DFT results

According to PBEsol, the band of the torsion of SiH2 bonded to Si (mixed with the motion of the slab's own bonds; the lower in wavenumber of 2 such; one mode per cell) at the reacting site after the step Si2H6(g) → Si2H5* + H* (at the two atoms of one dimer (bare Si and bare Ge)) on clean (2 × 1) Si(001) surface (2.4 nm² per periodic cell) (remark: the product may have lower forms; less sure, as it couples to atoms that were held) has a harmonic wavenumber of 311 cm-1.
At the r2SCAN+rVV10 level, the band of the Si-H stretch of SiH3 bonded to O (2 modes per cell) at the reacting site after the step Hf-O-H* + SiH3(NiPr2) → Hf-O-SiH3* + HNiPr2 (earlier: HfCl4 binds at O-H and loses Cl as HCl, then H2O replaces the grafted group's Cl with OH, releasing HCl (three times)) on α-cristobalite SiO2(101) with 4.9 single silanols per nm² (1.6 nm² cell) (remark: such values missed their lab check in r2SCAN+rVV10; the product may have lower forms) shows a harmonic wavenumber (intensity-weighted mean) of 2221 cm-1, an anharmonic wavenumber (Morse estimate) of 2146 cm-1 and a harmonic wavenumber with D in place of H of 1594 cm-1.